Calculated properties

bare rutile TiO2(110), surface Ti atom (bonded to 5 O, and to F of the adsorbate; 1.2 Å below the adsorbate-free surface's top heavy atom; one of 2 alike) beside reacted MoF6 (split into F4MoO (with O from the slab, on O and Ti) and 2 × F (on Ti)), coverage 0.87 per nm² by HSE06 ΔSCF on r²SCAN+rVV10 geometries (remark: its lab check passed, but had no case like this; its calibration, in a metal, may not carry over; other products may be lower; less sure for a transition metal in a compound) => Ti 2p3/2 core ionization energy (relative to the vacuum level of the surface with no adsorbate, calibrated using one experimental peak) 464.00 eV